At the PBE level, ordered AlAs0.5Sb0.5 (P-4m2) shows a harmonic mean of the directional hole effective masses of 0.173 mₑ, a G_Hill of 33.40 GPa, a VRH-averaged elastic modulus E of 83.83 GPa, an elastic stiffness constant C11 of 107.6 GPa and an elastic stiffness constant C12 of 21.95 GPa. According to PW91, BaCaSn2O6 (P4/mmm) (remark: doubtful) has a harmonic mean of the directional hole effective masses of 1.074 mₑ. According to AM05, PbGe2SiO8 (P3m1) has a harmonic mean of the directional hole effective masses of 2.752 mₑ. According to r2SCAN, Ge5Si11 (Pm) has a harmonic mean of the directional hole effective masses of 0.174 mₑ. At the r2SCAN level, TiSiO4 (P2) (remark: doubtful) shows a harmonic mean of the directional hole effective masses of 2.438 mₑ. According to PBE, ScGe2SbTe5 (P3m1) ((0001) plane strained biaxially by +1.5%) has a harmonic mean of the directional hole effective masses of 0.129 mₑ. At the rSCAN level, Bi2WO6 (Cmce) (remark: doubtful) shows a harmonic mean of the directional hole effective masses of 1.920 mₑ. According to MS2, LaYH6O6 (P-6) (+1.2% biaxial strain in the (0001) plane) has a harmonic mean of the directional hole effective masses of 1.074 mₑ, a strain energy of 0.495 meV per atom and a mean in-plane normal stress in the tension-positive convention of 1.231 GPa. According to PBEsol, HfSi3C4 (P3m1) has a harmonic mean of the directional hole effective masses of 2.259 mₑ. According to PBE, MgZn3HfO6 (R3m) has a harmonic mean of the directional hole effective masses of 2.415 mₑ. At the PBEsol level, SiO2 (P6222) (+1.5% biaxial strain in the (0001) plane) (remark: doubtful) shows a harmonic mean of the directional hole effective masses of 2.441 mₑ. At the GLLB-SC level, Ag2LiCl2Br (P3m1) ((0001) plane strained biaxially by +1.5%) (remark: doubtful) shows a harmonic mean of the directional hole effective masses of 1.283 mₑ.